First-principles data

At the PBEsol level, Cu4 Fr3 Rb1 (Pmmm) shows a Hill shear modulus of 6.92 GPa, an aggregate Young's modulus Y (VRH) of 17.14 GPa, a Hill-averaged Poisson ratio of 0.239, a vL (polycrystal) of 1.859 km/s, a transverse sound velocity vt of the polycrystalline aggregate of 1.088 km/s and a θD^el of 109.0 K. According to SevenNet-l3i5 (machine-learned potential), Al2 Co2 Fe1 Pt1 Ti2 (P-4m2) has a Hill shear modulus of 51.83 GPa, an aggregate Young's modulus Y (VRH) of 142.1 GPa, a single-crystal elastic constant C11 of 262.1 GPa, a single-crystal elastic constant C12 of 113.2 GPa, a single-crystal elastic constant C13 of 163.7 GPa and a single-crystal elastic constant C33 of 249.4 GPa. At the PET-MAD-S 1.6 (machine-learned potential) level, ordered InBr0.8I0.2 (C2/m) shows a Hill shear modulus of 4.99 GPa, an aggregate Young's modulus Y (VRH) of 13.64 GPa, a Hill-averaged Poisson ratio of 0.367, a vL (polycrystal) of 2.281 km/s, a transverse sound velocity vt of the polycrystalline aggregate of 1.045 km/s and a θD^el of 105.1 K. At the EAM (force field) level, Au1 Fe1 Ni2 (R-3m) shows a Hill shear modulus of 35.17 GPa, an aggregate Young's modulus Y (VRH) of 96.95 GPa, a single-crystal elastic constant C11 of 190.2 GPa, a single-crystal elastic constant C12 of 106.8 GPa, a single-crystal elastic constant C13 of 94.70 GPa and a single-crystal elastic constant C33 of 222.8 GPa. According to r²SCAN, Ba2 Pb1 S3 (P-3m1) (on the lattice of Ba2CaS3) has a Hill shear modulus of 27.95 GPa, an aggregate Young's modulus Y (VRH) of 72.29 GPa, a single-crystal elastic constant C11 of 92.63 GPa, a single-crystal elastic constant C12 of 33.60 GPa and a single-crystal elastic constant C13 of 47.20 GPa. At the SevenNet-l3i5 (machine-learned potential) level, Hf2 Ir6 Sc3 Ta1 (Cmmm) shows a Hill shear modulus of 31.37 GPa, an aggregate Young's modulus Y (VRH) of 88.51 GPa, a Hill-averaged Poisson ratio of 0.411, a vL (polycrystal) of 3.768 km/s, a transverse sound velocity vt of the polycrystalline aggregate of 1.466 km/s and a θD^el of 191.2 K. At the SevenNet-0 (machine-learned potential) level, Al9 Cu4 Ir2 (P-3m1) shows a Hill shear modulus of 19.66 GPa, an aggregate Young's modulus Y (VRH) of 55.84 GPa, a single-crystal elastic constant C11 of 140.1 GPa, a single-crystal elastic constant C12 of 104.2 GPa, a single-crystal elastic constant C13 of 93.04 GPa and a single-crystal elastic constant C33 of 197.9 GPa. According to SOGGA, Pb2 S3 Sn1 (Immm) (started as Immm) has a Hill shear modulus of 33.22 GPa, an aggregate Young's modulus Y (VRH) of 84.58 GPa, a Hill-averaged Poisson ratio of 0.273, a vL (polycrystal) of 3.877 km/s, a transverse sound velocity vt of the polycrystalline aggregate of 2.166 km/s and a θD^el of 246.9 K.